Calculated properties

formula & space group & system & functional & remark & result \\
\hline
CaKPSe4 & P21/m & - & r²SCAN+rVV10 & - & electron mass (along b) 0.46 m_e; electron mass (along c) 0.86 m_e; electron mass (normal to the bc plane) 1.1 m_e \\
Sr3MgCoO6 & C2/c & - & r²SCAN+U & - & Curie Weiss temperature -1.5 K \\
AuPdBa2 & P4/mmm & - & r2SCAN & - & states at Fermi level with spin-orbit coupling 0.49 per eV per atom \\
KGd2CuMo4O16 & C2/c & - & r2SCAN & - & energy above hull 0.0 meV/atom; cohesive energy 5.84 eV/atom; density 5.42 g/cm³ \\
ZnNi2Zr & P63/mmc & - & r2SCAN & - & permittivity at 633 nm (ε1) -3.4; permittivity at 633 nm (ε2) 17 \\
Cd5B3O9F & Cm & - & r²SCAN with spin–orbit coupling & - & valence spin splitting 3 meV; conduction spin splitting 0.00 meV \\
TlY3O6 & R-3 & - & HSE06 & - & calculated least direct gap 3.77 eV; calculated band gap with spin-orbit coupling 3.67 eV; calculated least direct gap with spin-orbit coupling 3.76 eV \\
PaNaRb2Se4 & P2/m & - & r²SCAN+rVV10 & - & mean Bader charge (Rb) 0.79 e; mean Bader charge (Na) 0.86 e; mean Bader charge (Pa) 2.18 e; mean Bader charge (Se) -1.15 e \\
SnRu5Ta2B2 & P4/mbm & Mössbauer signal from 119Sn nuclei & r2SCAN & - & isomer shift against CaSnO3 or SnO2 (Sn) 1.23 mm/s; quadrupole splitting (Sn) -0.68 mm/s; field gradient Vzz (Sn) 8.15 ×10²¹ V/m²; field gradient's asymmetry (Sn) 0.00 \\
SnPdHf & P63mc & - & r2SCAN & - & electrons per atom (filled shells, Sn 5p) 3.1; band centre from the Fermi level (filled shells, Sn 5p) -3.37 eV \\
Fr2KDyCl6 & Fm-3m & - & r²SCAN+rVV10 & - & nearest neighbours (Dy–Cl) 2.61 Å; nearest neighbours (K–Cl) 2.94 Å; nearest neighbours (Fr–Cl) 3.93 Å \\
ScAg3Y2S6 & C2/m & - & r²SCAN shifted to the HSE06 gap & - & refractive index at 589 nm (along b) 2.57; refractive index at 589 nm (at 16° from c) 2.60; refractive index at 589 nm (at 31° from a) 2.75 \\
ZnPdRhTi & F-43m & - & r2SCAN & - & mean Bader charge (Ti) 1.53 e; mean Bader charge (Rh) -0.98 e; mean Bader charge (Pd) -0.83 e; mean Bader charge (Zn) 0.28 e \\
Zn3AuCu3 & P-1 & - & r2SCAN & - & states at the Fermi level per eV per atom of its element (Cu 3d) 0.089; states at the Fermi level per eV per atom of its element (Au 5d) 0.068; states at the Fermi level per eV per atom of its element (Zn 3d) 0.007 \\
HP-potassium triborate & C2/c & - & r2SCAN & - & hole mass (along c) 2.9 m_e; hole mass (normal to the bc plane) 8.1 m_e; hole mass (along b) 14 m_e \\
Ga4Cu3 & C2/m & - & r2SCAN & - & mean Bader charge (Cu) -0.29 e; mean Bader charge (Ga) 0.22 e \\
Y3Ba2S6 & C2/m & - & r²SCAN+rVV10 & metallic, and in good metals electrons carry most of the heat & bulk over shear modulus 1.70; longitudinal sound speed 5.06 km/s; transverse sound speed 2.90 km/s; mean sound speed 3.22 km/s; Debye temperature 318 K; minimum lattice thermal conductivity 0.66 W/(m K) \\
BiBa8P4 & C2/m & - & r²SCAN+rVV10 & - & elastic constant (C11) 35.9 GPa; elastic constant (C12) 15.3 GPa; elastic constant (C13) 9.9 GPa; elastic constant (C22) 33.2 GPa; elastic constant (C23) 9.7 GPa; elastic constant (C33) 25.0 GPa \\
CsSn2VBr8 & P-1 & - & r²SCAN+U+rVV10 & - & electron mass (along a) 3.3 m_e; electron mass (at 6° from [01−1]) 7.0 m_e; electron mass (at 17° from [011]) 15 m_e \\
SrCrAmO4 & I4mm & - & r²SCAN+U & - & distance to the next valence band of its spin 0.07 eV \\
Yb4Ge3O9F6 & Cmcm & - & r2SCAN & - & other spins edge below the valence band top 0.18 eV; other spins edge above the conduction band bottom 3.78 eV \\
Li4NH (lithium nitride hydride) & I41/a & - & r2SCAN & - & mean Bader basin volume (Li) 3.4 Å³; mean Bader basin volume (N) 27.1 Å³; mean Bader basin volume (H) 16.6 Å³ \\
Y6As5 & C2/m & - & r²SCAN+rVV10 & - & energy of formation -1.64 eV/atom \\
Cu3Pd2Sr & P6/mmm & - & r2SCAN & - & colour CIELAB (L*) 77; colour CIELAB (a*) 3; colour CIELAB (b*) 4; colour CIELAB (C*) 5 \\
BiRhMg2 & P4/mmm & - & r2SCAN & - & volume 20.4 Å³/atom \\
CdAg2O4 & I41/amd & - & r2SCAN & - & r2SCAN gap without the coupling 0.82 eV \\
LaIn2Ga & P4/mmm & - & r2SCAN & - & states at the Fermi level per eV per atom of its element (La 5d) 0.64; states at the Fermi level per eV per atom of its element (La 4f) 0.14; states at the Fermi level per eV per atom of its element (In 5s) 0.087; states at the Fermi level per eV per atom of its element (In 5p) 0.32; states at the Fermi level per eV per atom of its element (Ga 4s) 0.10; states at the Fermi level per eV per atom of its element (Ga 4p) 0.37 \\
Pd2PtIn & P4/mmm & - & r2SCAN & - & elastic constant (C11) 220 GPa; elastic constant (C12) 160 GPa; elastic constant (C13) 159 GPa; elastic constant (C33) 220 GPa; elastic constant (C44) 78.1 GPa; elastic constant (C66) 67.5 GPa \\
PtPd2Se6 & C2/m & - & r²SCAN+rVV10 & - & interband onset 0.42 eV; sunlight absorbed by an opaque piece 50 %; daylight through a 10 nm film 22 %; width of hyperbolic range 0.00 eV; mean interband ε2 from 800 to 2500 nm 14 \\
AmFr2O4 & I4/mmm & - & r²SCAN shifted to the HSE06 gap & - & refractive index at 589 nm (across c) 2.89; refractive index at 589 nm (along c) 2.27 \\
FeAgRbBr5 & C2/c & - & r²SCAN+U+rVV10 shifted to the HSE06 gap & - & refractive index at 589 nm (along c) 1.80; refractive index at 589 nm (at 25° from a) 1.98; refractive index at 589 nm (at 13° from b) 2.18 \\
GaNi14P & P4/mmm & - & r2SCAN & - & net moment 0.50 μB/atom \\